Calculated properties

compound & case & functional & substitutional energy [eV] \\
\hline
Zn2SiO4-V & Ga substitutional on Si, 1 in every 4 substituted & SevenNet-0 (machine-learned potential) & 3.64 \\
monoclinic Nb6C5 & Na substitutional on Nb (site 1 of 2), 1 in every 18 substituted & HSE & 4.06 \\